Calculated properties

Compound, Symmetry, Case, Theory, Remark, Result
GeSi5, Imm2, -, DFT-PBEsol, -, unit-cell parameter a 3.870 Å; b-axis length 11.60 Å; c lattice constant 5.466 Å; crystallographic density Dx 2.883 g/cm3; average nearest-neighbor distance ⟨dNN⟩ 2.358 Å; minimum interatomic distance excluding H atoms 2.351 Å
LiFeAs, -, "slab model of the (100) surface, about 8 Å thick, with Cd for the outermost Li", DFT-PBE, -, magnetic moment 0.64 μ_B/atom
monoclinic TiMoGe2Si2, C2, -, PET-OMAD-S (machine-learned potential), -, bulk modulus B0 153 GPa
MoSe2, -, two-dimensional crystal, DFT (r2SCAN), -, IP 5.57 eV
hexagonal ScAuGe, P6_3mc, "(10-10) slab, 14.9 Å film", DFT (r2SCAN), doubtful: it includes the strain energy of another functional's geometry, surface energy per unit area 1.54 J m-2
L11 NiCu, -, -, DFT-PBE, doubtful, density of states within about 0.2 eV of the Fermi energy 0.909 states/eV per atom
In2NP, -, "slab model of the (100) surface, about 8 Å thick (on the ordered crystal's own axes)", DFT-PBEsol, -, unit-cell parameter a 5.332 Å; b-axis length 7.787 Å; average nearest-neighbor distance ⟨dNN⟩ 2.211 Å; geometric thickness (center to center of the outermost atoms) 6.708 Å
tetragonal Y2ScInN4, I-4m2, -, DFT (LDA), doubtful: it includes the strain energy of another functional's geometry, formation enthalpy -1.55 eV atom⁻¹
cubic Al3Co, Pm-3m, -, EAM (force field), -, average volume per atom 15.2 Å^3/atom
monoclinic HfTiN2BrCl, Pm, -, SevenNet-0+D3(BJ) (machine-learned potential), -, formation enthalpy -1.77 eV atom⁻¹
orthorhombic InGa3As4, Amm2, -, DFT-PBE, -, crystallographic density Dx 5.108 g/cm3; average nearest-neighbor distance ⟨dNN⟩ 2.519 Å; unit-cell parameter a 4.150 Å; b-axis length 8.312 Å; c lattice constant 11.76 Å; average distance from As to its 4 nearest neighbors 2.545 Å
HfSi4C5, I-4, "(100) surface, 3.5 Å film", DFT (LDA), doubtful: it includes the strain energy of another functional's geometry, surface energy per unit area 2.76 J m-2